Formula, Space group, Functional, Optical absorption per unit volume of a small spherical particle in water between 400 and 700 nm [μm²/μm³], Optical absorption per unit volume of a small spherical particle in water between 700 and 1350 nm [μm²/μm³]
YRh3SiB, P-6m2, DFT-r2SCAN, 21, 3.7
AlCoFe2, "Immm, orthorhombic", DFT-r2SCAN, 17, 6.8
La2Pd3InAl4, P-4m2, DFT-r2SCAN, 24, 6.3
In4MgPt2, "R-3m, rhombohedral", DFT-r2SCAN, 24, 2.8